compound, system, functional, remark, E_ads of the unreacted molecule (negative = bound) [eV], reaction energy from separated reactants to separated products [eV], "energy of reaction from isolated reactants to adsorbed products, before any product desorbs [eV]", product desorption energy [eV]
α-quartz SiO2(0001) (9.7 geminal silanols nm⁻²), "reaction O-H* + SiH3(NiPr2) → O-SiH3* + HNiPr2 (first ligand exchange), surface cell area 1.44 nm²", rev-vdW-DF2//r2SCAN+rVV10, not checked against measurements, -0.61, -0.54, -0.77, 0.23